First-principles data

1. C-type O3Y2, silicon incorporated on the yttrium sublattice adjacent to silicon incorporated on the yttrium sublattice, charge +2, C1 symmetry, local vibrational mode: the 6th highest of 8, mainly a stretch of O-Si: DFT-r2SCAN (remark: its lab check passed, but had no case like this) isotope shift of the harmonic wavenumber (³⁰Si in place of ²⁸Si at both of the defect's Si) -7.4 cm-1
2. o-Hf0.5Zr0.5O2(100) on a-SiO2, Zr atom (bonded to 7 O at 1.99 to 2.71 Å; 6.9 Å from the defect's centre; 1.3 Å into the orthorhombic Hf0.5Zr0.5O2 from the interface) at interstitial H (charge +1; 1.0 Å into the amorphous SiO2 from the interface) in a stack: r2SCAN ΔSCF on HSE06 geometries (remark: atoms' shifts narrowly missed their lab check; one small model of the interface; the alloy is an ordered stand-in) core-level Zr 3d binding-energy shift (relative to the mean line inside the orthorhombic Hf0.5Zr0.5O2 without the defect) 0.30 eV